Crystal & Symmetry & System & experiment & Functional & Result \\
\hline
tetragonal Cs$_2$MnSnCl$_6$ & No. 123 & - & - & r2SCAN+rVV10 & ρ 3.60 g/cc; E$_{compound}$ − E$_{competing}$ phases 37 meV per atom; crystal binding energy relative to isolated atoms 3.48 eV per atom \\
tetragonal LiNb$_2$In$_2$ & No. 139 & - & - & DFT (PBEsol) & ρ 7.48 g/cc; electronic DOS g(E$_F$) 0.35 per eV per atom \\
tetragonal Sr$_2$Bi$_2$IBr & No. 99 & - & - & rev-vdW-DF2 & ρ 6.57 g/cc; E$_{compound}$ − E$_{competing}$ phases 10 meV per atom; electronic DOS g(E$_F$) 0.19 per eV per atom \\
tetragonal SeBr$_2$Cl$_2$ & No. 121 & - & - & r2SCAN+rVV10 & ρ 3.59 g/cc; E$_{compound}$ − E$_{competing}$ phases 6 meV per atom; crystal binding energy relative to isolated atoms 1.99 eV per atom \\
orthorhombic Ca$_2$Pd$_2$Cu & No. 71 & - & - & r2SCAN meta-GGA & ρ 5.77 g/cc; E$_{compound}$ − E$_{competing}$ phases -11 meV per atom; crystal binding energy relative to isolated atoms 3.83 eV per atom; electronic DOS g(E$_F$) 0.31 per eV per atom \\
tetragonal Zr$_2$SiAs$_3$ & No. 115 & - & - & r2SCAN meta-GGA & ρ 6.49 g/cc; E$_{compound}$ − E$_{competing}$ phases 33 meV per atom; crystal binding energy relative to isolated atoms 5.01 eV per atom; electronic DOS g(E$_F$) 0.26 per eV per atom \\
hexagonal Zr$_3$V$_2$Si$_3$C & No. 193 & - & - & r2SCAN meta-GGA & ρ 5.80 g/cc; E$_{compound}$ − E$_{competing}$ phases 25 meV per atom; crystal binding energy relative to isolated atoms 6.20 eV per atom; electronic DOS g(E$_F$) 0.31 per eV per atom \\
orthorhombic ThPtCd & No. 62 & - & - & r2SCAN meta-GGA & ρ 12.92 g/cc; E$_{compound}$ − E$_{competing}$ phases 3 meV per atom; crystal binding energy relative to isolated atoms 5.15 eV per atom; electronic DOS g(E$_F$) 0.54 per eV per atom \\
tetragonal RhZr$_2$N$_2$ & No. 139 & - & - & DFT (PBEsol) & ρ 8.42 g/cc; electronic DOS g(E$_F$) 0.29 per eV per atom \\
cubic Au$_3$TaTe$_4$ & No. 215 & - & - & DFT (PBEsol) & ρ 8.92 g/cc \\
LiBeP & P4/nmm & - & density = 1.98 g/cm³ (anti-PbFCl type) & r2SCAN+rVV10 & ρ 1.95 g/cc; E$_{compound}$ − E$_{competing}$ phases 37 meV per atom; crystal binding energy relative to isolated atoms 3.64 eV per atom \\
ThOSe & P4/nmm & - & density = 9.49 g/cm³ (PbFCl type, X-ray density, X-ray diffraction) & r2SCAN+rVV10 & ρ 9.52 g/cc; crystal binding energy relative to isolated atoms 7.27 eV per atom \\
orthorhombic WFeP & No. 62 & no spin & - & r2SCAN meta-GGA & ρ 12.61 g/cc; crystal binding energy relative to isolated atoms 5.62 eV per atom; electronic DOS g(E$_F$) 0.604 per eV per atom \\
rhombohedral NaTaO$_2$ & No. 160 & - & - & r2SCAN meta-GGA & ρ 8.96 g/cc; E$_{compound}$ − E$_{competing}$ phases 45 meV per atom; crystal binding energy relative to isolated atoms 6.09 eV per atom \\
K3Zn2F7 & I4/mmm & - & - & r2SCAN meta-GGA & ρ 3.66 g/cc; E$_{compound}$ − E$_{competing}$ phases -1 meV per atom; crystal binding energy relative to isolated atoms 3.83 eV per atom \\
tetragonal YPd$_2$Be$_4$ & No. 139 & - & - & DFT (PBEsol) & ρ 6.40 g/cc; electronic DOS g(E$_F$) 0.24 per eV per atom \\
tetragonal silicon disulfide & No. 137 & - & SiS2 (Ibam): density = 2 g/cm³, cohesive energy = 4.21 eV per atom (heats of formation) & r2SCAN+rVV10 & ρ 2.45 g/cc; E$_{compound}$ − E$_{competing}$ phases 56 meV per atom; crystal binding energy relative to isolated atoms 4.35 eV per atom \\
Ru3CeC & Pm-3m, #221 & - & - & r2SCAN meta-GGA & ρ 10.53 g/cc; E$_{compound}$ − E$_{competing}$ phases -31 meV per atom; crystal binding energy relative to isolated atoms 6.35 eV per atom; electronic DOS g(E$_F$) 0.38 per eV per atom \\
orthorhombic CsKPdSe$_2$ & No. 59 & - & - & r2SCAN+rVV10 & ρ 5.00 g/cc; E$_{compound}$ − E$_{competing}$ phases 4 meV per atom; crystal binding energy relative to isolated atoms 3.37 eV per atom \\
orthorhombic bismuthyl nitrate & No. 39 & - & BiO(NO3) (phase not stated): density = 4.93 g/cm³ (298 K) & vdW-DF-cx & ρ 5.72 g/cc; E$_{compound}$ − E$_{competing}$ phases 32 meV per atom \\
hexagonal Zr$_6$OsBi$_2$ & No. 174 & - & - & r2SCAN meta-GGA & ρ 9.20 g/cc; E$_{compound}$ − E$_{competing}$ phases 91 meV per atom; crystal binding energy relative to isolated atoms 5.55 eV per atom; electronic DOS g(E$_F$) 0.69 per eV per atom \\
tetragonal PdCu$_2$Cd & No. 123 & - & - & r2SCAN meta-GGA & ρ 10.05 g/cc; crystal binding energy relative to isolated atoms 3.39 eV per atom; electronic DOS g(E$_F$) 0.228 per eV per atom \\
Ti2VIr2B2 & Cmmm & - & - & r2SCAN meta-GGA & ρ 11.04 g/cc; E$_{compound}$ − E$_{competing}$ phases 97 meV per atom; crystal binding energy relative to isolated atoms 6.67 eV per atom; electronic DOS g(E$_F$) 0.55 per eV per atom \\
orthorhombic sodium yttrium orthosilicate & No. 62 & - & - & r2SCAN meta-GGA & ρ 3.69 g/cc; E$_{compound}$ − E$_{competing}$ phases -30 meV per atom; crystal binding energy relative to isolated atoms 6.25 eV per atom \\
Ti2CuH3 & I4/mmm & - & - & r2SCAN meta-GGA & ρ 5.07 g/cc; E$_{compound}$ − E$_{competing}$ phases 224 meV per atom; crystal binding energy relative to isolated atoms 3.59 eV per atom; electronic DOS g(E$_F$) 0.28 per eV per atom \\
hexagonal V$_2$BeC$_2$ & No. 194 & - & - & DFT-LDA & ρ 5.58 g/cc; electronic DOS g(E$_F$) 0.56 per eV per atom \\
cubic BeZnSi & No. 216 & - & - & r2SCAN meta-GGA & ρ 3.91 g/cc; crystal binding energy relative to isolated atoms 3.07 eV per atom; electronic DOS g(E$_F$) 0.158 per eV per atom \\
tetragonal Cs$_2$TlHgBr$_4$Cl$_2$ & No. 139 & - & - & r2SCAN+rVV10 & ρ 5.18 g/cc; E$_{compound}$ − E$_{competing}$ phases 23 meV per atom; crystal binding energy relative to isolated atoms 2.66 eV per atom; electronic DOS g(E$_F$) 0.12 per eV per atom \\
Ag10Te4Br3 & Cmcm & - & - & r2SCAN meta-GGA & ρ 7.19 g/cc; E$_{compound}$ − E$_{competing}$ phases -3 meV per atom; crystal binding energy relative to isolated atoms 2.69 eV per atom \\
tetragonal BaPt$_2$Cd$_4$ & No. 136 & - & - & r2SCAN meta-GGA & ρ 10.22 g/cc; E$_{compound}$ − E$_{competing}$ phases -43 meV per atom; crystal binding energy relative to isolated atoms 3.07 eV per atom; electronic DOS g(E$_F$) 0.33 per eV per atom \\
rhombohedral manganese phosphorus triselenide & No. 148 & - & - & r2SCAN+rVV10 & ρ 4.58 g/cc; E$_{compound}$ − E$_{competing}$ phases -61 meV per atom; crystal binding energy relative to isolated atoms 3.53 eV per atom \\
hexagonal Hf$_3$HgB$_4$ & No. 187 & - & - & r2SCAN meta-GGA & ρ 12.69 g/cc; E$_{compound}$ − E$_{competing}$ phases 4 meV per atom; crystal binding energy relative to isolated atoms 6.37 eV per atom; electronic DOS g(E$_F$) 0.18 per eV per atom \\